Calculated properties

## Ga4CuPdMg2 (space group Amm2)
r2SCAN meta-GGA results
remark: metallic, and in good metals electrons carry most of the heat
ratio of bulk to shear moduli (K/G): 2.23
longitudinal elastic wave velocity (vl): 4.79 km s⁻¹
transverse sound velocity: 2.54 km s⁻¹
Debye sound velocity vD: 2.84 km s⁻¹
Debye temperature (ΘD): 333 K
minimum phonon thermal conductivity: 0.85 W m⁻¹ K⁻¹

## arsenic(III) acetate (space group R3c)
r2SCAN+rVV10 results
ratio of bulk to shear moduli (K/G): 2.77
longitudinal elastic wave velocity (vl): 3.06 km s⁻¹
transverse sound velocity: 1.51 km s⁻¹
Debye sound velocity vD: 1.70 km s⁻¹
Debye temperature (ΘD): 234 K
minimum phonon thermal conductivity: 0.73 W m⁻¹ K⁻¹

## Ag6SbF12 (space group R-3)
HSE06 hybrid DFT results
theoretical energy gap for one spin direction: 2.59 eV

## K3SiNO3F6 (space group P63/mmc)
r2SCAN meta-GGA results
energy offset between the first and second valence bands: 0.00 eV

## EuLiAs (space group Pnma), 151Eu Mössbauer spectroscopy
r2SCAN meta-GGA results
isomeric shift of Eu referred to EuF3: -10.0 mm/s
Eu Mössbauer quadrupole coupling constant e²qQ: 7.79 mm/s
principal EFG component Vzz at the Eu site: 6.20 ×10²¹ V/m²
quadrupole asymmetry parameter for europium: 0.10

## Na2AgMnCl5 (space group Cmc21)
r2SCAN+U results
distance to the convex hull: 37 meV per atom
calculated density: 3.01 g/cm3

## Al2CuRh4Fe (space group P4/mmm)
r2SCAN meta-GGA results
real permittivity ε′ at 633 nm: 2.7
imaginary part of the dielectric function at 633 nm: 26

## Ga4Zn3MgY2 (space group P-4m2)
r2SCAN meta-GGA results
ħω_p: 4.33 eV
Fermi velocity vF (rms): 7.62 ×10⁵ m/s
ρ·λ: 21.7 ×10⁻¹⁶ Ω m²
plasma frequency along the direction where it is lowest: 3.09 eV
Drude plasma energy (maximum over directions): 4.84 eV
resistivity scaling figure of merit ρλ for the best axis: 18.5 ×10⁻¹⁶ Ω m²

## Al3Ag2Sr (space group P6/mmm)
r2SCAN meta-GGA results
bulk modulus B: 76 GPa

## AlV2N (space group P63/mmc)
r2SCAN meta-GGA results
reflectance (λ = 450 nm): 50 %
reflectance (λ = 550 nm): 47 %
reflectance (λ = 633 nm): 50 %
reflectance (λ = 650 nm): 51 %

## SnRhTa (space group F-43m)
GW (G0W0@r2SCAN) results
theoretical minimum direct band gap: 1.81 eV
Z_VBM: 0.76
quasiparticle weight at the conduction band minimum: 0.75
theoretical Eg (with SOC): 1.23 eV
theoretical Eg^dir (with SOC): 1.58 eV

## Pu2CeRb3O9 (space group Cm)
r2SCAN shifted to the HSE06 gap results
refractive index at 589 nm in a direction 33° from the a axis: 2.20
refractive index at 589 nm for light polarized along b: 2.47
refractive index n for 589 nm light polarised at 34° to the c axis: 2.63

## KAg2PSe3S (space group Cm)
r2SCAN + spin-orbit coupling results
spin splitting ΔEVB: 0.00 meV
valence-band spin-splitting strength αv: 0.10 eV Å
SOC-induced conduction-band spin splitting: 0.00 meV
conduction-band spin-splitting coefficient α: 0.10 eV Å

## Sr3Ti2O5F4 (space group I4/mmm)
r2SCAN meta-GGA results
average Bader charge of Sr: 1.69 e
average Bader charge of Ti: 2.36 e
average Bader charge of O: -1.30 e
average Bader charge of F: -0.82 e

## Co5Y2B4 (space group Fmmm)
r2SCAN meta-GGA results
E_f: -0.45 eV atom⁻¹

## Nb3Ca2O8 (space group C2/m)
r2SCAN meta-GGA results
stiffness coefficient c11: 213 GPa
stiffness coefficient c12: 76.4 GPa
stiffness coefficient c13: 87.5 GPa
stiffness coefficient c22: 243 GPa
stiffness coefficient c23: 115 GPa
stiffness coefficient c33: 229 GPa